Within HSE, H_i near the a-ZrO2/a-Al2O3 interface (5.8 Å into the amorphous ZrO2 from interface 2, bonded to 1 O at charge +1, bonded to 2 Zr at charge -1) (remark: one site in one model; the H stays a proton, with its electrons on the stack's own atoms) is found to have a largest Hirshfeld spin of one atom, on Zr (charge state 0) of 0.34 μB.
the aqueous cleavage of the Si-C bond of SiF3-CH2SiH3 (a cluster model of SiC or SiCO) by F⁻ with NH4⁺ (3 further explicit waters, etchant at 1 mol/L, its parts already together, associative path) was studied in LC-ωPBE-D3(BJ)/SMD//B3LYP-D4 (remark: this method missed its lab check), where its Gibbs energy of the reactant complex relative to the separated reactants (25 °C) equals 51.9 kJ/mol, its Gibbs energy of the first transition state relative to the separated reactants (Si-F forms and Si-O forms, 25 °C) equals 82.0 kJ/mol, its Gibbs energy of the intermediate relative to the separated reactants (adduct, 25 °C) equals 18.9 kJ/mol, its Gibbs energy of the second transition state relative to the separated reactants (Si-C breaks and H transfer, 25 °C) equals 117.4 kJ/mol and its Gibbs energy of the product complex relative to the separated reactants (25 °C) equals -95.1 kJ/mol.
the AlCl3* → AlCl2* + Cl* step on Al-terminated RuAl(100) at a PF3 precoverage of 1.9 nm⁻² (1.07 nm² cell) was studied in optB88-vdW//rev-vdW-DF2 (remark: the same calculation in rev-vdW-DF2 missed its lab check on clean surfaces' barriers; the clean surface's value is doubtful), where its energy of the transition state less that on the clean surface, both relative to the gas equals -0.04 eV.
Within r2SCAN+rVV10 on rescaled rev-vdW-DF2 geometries, the P adatom on Nb(110) (1.6 P atoms/nm², most stable site) (remark: the same calculation in rev-vdW-DF2 missed its lab check on pure metals) is found to have an adsorption energy (P taken from gaseous PH3 minus 3/2 H2, negative if exothermic) of -2.35 eV.
Within RPBE on rescaled r2SCAN geometries, one additional Br atom incorporated in an amorphous TiSi matrix (in one cell, at the most stable site, with nearby atoms Ti 2.56, Ti 2.58, Ti 2.61, Ti 2.62, Ti 2.77, Ti 2.83 Å away, without zero-point energy) (remark: not checked against measurements; a site's energy may be too low, if the glass itself settled; a most stable site has a host atom moved to another place, and a lower one may have been missed; a learned potential made the glass) is found to have a solution energy at the most stable site (per atom, from Br2 gas) of 0.81 eV.
Within r2SCAN with semicore states, an O atom (bonded to 2 Ga and 1 Zn at 1.81 to 2.08 Å) in amorphous gallium-zinc oxide (5:1 Ga:Zn) (defect-free, quenched sample 6) (remark: such values missed their lab check; a learned potential made the glass) is found to have a quadrupole coupling C_Q of ¹⁷O of 4.66 MHz.
NH2O⁻ attack on a SiH2(OH)-GeH3 cluster representing SiGe with Si–Ge bond rupture in aqueous medium (3 further explicit waters, etchant at 1 mol/L, associative path) was studied in PBE0-D3(BJ)/SMD//B3LYP-D4 (remark: this method missed its lab check), where its Gibbs energy of the product complex relative to the separated reactants (25 °C) equals -81.5 kJ/mol.
Within r2SCAN+rVV10//rev-vdW-DF2, the SiH(CH3)2* fragmentation step giving SiHCH3* + CH3* on an Pt(111) slab (remark: the same calculation in rev-vdW-DF2 missed its lab check; an earlier saddle may be higher; a reactant or product has no intact minimum; further bonds break past the saddle; the top lies below the separated reactants or products) is found to have an activation barrier from the adsorbed reactant of -0.06 eV.
An O atom (bonded to 3 In; 2.80 Å from the defect) at interstitial H (charge -1; as a hydroxyl; nearest metals Zn at 2.3 Å, Zn at 2.4 Å, In at 2.6 Å, Ga at 2.6 Å and Ga at 2.7 Å) in amorphous indium gallium zinc oxide with an atomic ratio of In:Ga:Zn = 2:3:1 was studied in LAK on r2SCAN geometries (remark: such values missed their lab check; a learned potential made the glass; metals trap two of the electrons, and in HSE06 such forms are almost never as stable as charge +1; includes a lasting rearrangement of the glass), where its quadrupole coupling C_Q of ¹⁷O equals 4.52 MHz.
Within HSE, Be on Ga's site next to Be on Ga's site in beta-Ga2O3 (C2/m) (charge -1, spin 1/2, on the Ga site with 4 O at a mean 1.84 Å and the Ga site with 4 O at a mean 1.84 Å, about Cs symmetry, nucleus: O with 2 Be at 1.81 Å and 1 Ga at 2.12 Å, with the most spin) is found to have a net p spin on the atom (in its PAW sphere) of 0.714 electrons.
Within r²SCAN, an O atom (bonded to 2 In and 1 Ga; 2.74 Å from the defect) at an O vacancy (charge +2; the missing O was bonded to 1 In and 2 Ga; nearest metals Ga at 1.8 Å, Ga at 2.3 Å, In at 2.5 Å, In at 3.1 Å and In at 3.4 Å) in amorphous In-Ga oxide (In:Ga = 1:1) (remark: not checked against measurements; a learned potential made the glass; without the cell's charged background, about 0.2 eV higher per unit of positive charge; with the core hole its sign may differ) is found to have an initial-state O 1s binding-energy shift (relative to its element's mean in the defect-free film) of -0.12 eV and an initial-state O 1s binding-energy shift (relative to the same atom without the defect) of 0.17 eV.
Within r2SCAN with semicore states, an O atom (bonded to 4 In at 2.13 to 2.23 Å) (the higher in coupling of 2 such) in amorphous indium-zinc oxide (5:1 In:Zn) (defect-free, quenched sample 3) (remark: such values missed their lab check; a learned potential made the glass) is found to have a quadrupole coupling C_Q of ¹⁷O of 2.22 MHz.